Sr4Fe3InO12 [Im-3m] by r2SCAN+U => plasma energy ħω_p 2.79 eV, r.m.s. Fermi speed 6.69 ×10⁵ m/s, ρ_0 × λ 44.4 ×10⁻¹⁶ Ω m², current spin polarisation P 100 %
NaSc4F12 [I4/mmm] by HSE => maximum absolute local magnetic moment on Sc (atomic-sphere integration) 0.16 μ_B
SnLa2SrN [P4/mmm], recoil-free γ-ray resonance absorption by tin-119 by r2SCAN+rVV10 => tin isomer shift referenced to SnO2 or CaSnO3 1.75 mm/s, ΔE_Q(Sn) -0.16 mm/s, zz component of the Sn electric-field-gradient tensor in its principal axis system 1.91 ×10²¹ V/m², Sn quadrupolar asymmetry parameter η_Q 0.00
In3AgLa6 [P21/m] by r²SCAN => zz component of the Ag electric-field-gradient tensor in its principal axis system 1.65 ×10²¹ V/m², Ag quadrupolar asymmetry parameter η_Q 0.26
YPuBr6 [C2] by r2SCAN+rVV10 => ΔE_hull 25 meV per atom, cohesive energy of the solid 4.13 eV atom⁻¹, theoretical density 4.75 g/cc, E_form (SOC) -1.992 eV atom⁻¹
Ni12La18O41 [Cm] by HSE => calculated band gap E_g 1.47 eV
Sn2Au4MgSr [R-3m] by r²SCAN => n(Au 5d) per atom summed over filled states 9.7, barycentre of the filled part of the Au 5d band referenced to the Fermi energy -4.91 eV, n(Sn 5s) per atom summed over filled states 1.7, barycentre of the filled part of the Sn 5s band referenced to the Fermi energy -7.42 eV, n(Sn 5p) per atom summed over filled states 3.2, barycentre of the filled part of the Sn 5p band referenced to the Fermi energy -3.29 eV
CoCaF5 [C2/m] by r2SCAN+U => n(Co 3d) per atom summed over filled states 6.6, Co 3d-band center vs. VBM (occupied states) -4.05 eV, n(F 2p) per atom summed over filled states 5.7, F 2p-band center vs. VBM (occupied states) -1.91 eV
FePoBr6 [P-1] by r2SCAN+U+rVV10 shifted to the HSE06 gap => real part of the refractive index at 589 nm with the electric field 4° off the a axis 2.40, index of refraction at 589 nm for light polarized almost perpendicular to the ac-plane 2.41, refractive index at 589 nm nearly normal to the ab plane 2.58
Zn3Co2La3 [Cmcm] by r²SCAN => electronic density of states at the Fermi level N(E_F) 0.71 per eV per atom
Mg2BaF6 [P4/mmm] by r²SCAN => ∂E_g/∂p 66.5 meV/GPa, calculated slope of E_g versus the natural logarithm of volume -5.29 eV, calculated a_V (lowest direct gap) -5.40 eV, bulk modulus B 79.6 GPa
MgB12H12 [Cc] by r2SCAN + spin-orbit coupling => spin-orbit-induced spin splitting in the valence band 0.00 meV, spin-orbit-induced spin splitting in the conduction band 0.00 meV
InRh6U [P4/mmm] by r²SCAN => electronic density of states at the Fermi level N(E_F) 0.71 per eV per atom
C12H8Br2FeN4 [Pnnm] by HSE => calculated smallest direct gap 2.58 eV
NaCrVF6 [P-31c] by r2SCAN+U => zz component of the F electric-field-gradient tensor in its principal axis system -6.93 ×10²¹ V/m², F quadrupolar asymmetry parameter η_Q 0.97
Co2Zr5 [C2/c] by r²SCAN => mean atoms-in-molecules (AIM) charge on Zr 0.92 e, mean atoms-in-molecules (AIM) charge on Co -2.29 e
Ga2SrSi2 [I4/mmm] by r²SCAN => zz component of the Sr electric-field-gradient tensor in its principal axis system -0.97 ×10²¹ V/m², Sr quadrupolar asymmetry parameter η_Q 0.00, Sr quadrupolar coupling constant C_Q (absolute value) 7.15 MHz, highest nuclear quadrupole resonance frequency of strontium 1.19 MHz, zz component of the Ga electric-field-gradient tensor in its principal axis system -5.17 ×10²¹ V/m², Ga quadrupolar asymmetry parameter η_Q 0.00
CsAlBP2O9H [P21/c] by r²SCAN => closest H–O contact distance 0.96 Å, closest B–O contact distance 1.45 Å, closest P–O contact distance 1.51 Å, closest Al–O contact distance 1.84 Å, closest Cs–O contact distance 3.07 Å
Rb2TbHoTe4 [P2/m] by r2SCAN+rVV10 => average Bader volume per Rb atom 29.5 Å3, average Bader volume per Tb atom 18.5 Å3, average Bader volume per Ho atom 17.6 Å3, average Bader volume per Te atom 49.4 Å3
Li2HgZrF8 [I-4] by r²SCAN => energy offset between the first and second valence bands 0.12 eV
SnRh8 [I4/mmm], recoil-free γ-ray resonance absorption by tin-119 by r²SCAN => tin isomer shift referenced to SnO2 or CaSnO3 1.23 mm/s, ΔE_Q(Sn) -0.16 mm/s, zz component of the Sn electric-field-gradient tensor in its principal axis system 1.94 ×10²¹ V/m², Sn quadrupolar asymmetry parameter η_Q 0.00
VPbTlBr6 [P312] by HSE => calculated smallest direct gap 2.11 eV, calculated fundamental gap including spin–orbit effects 1.98 eV
NaCuPO4 [P21/c] by r²SCAN => elastic tensor component C46 -1.4 GPa
La2Au12Al7 [P-6] by r²SCAN => average Bader volume per La atom 21.5 Å3, average Bader volume per Au atom 24.9 Å3, average Bader volume per Al atom 7.4 Å3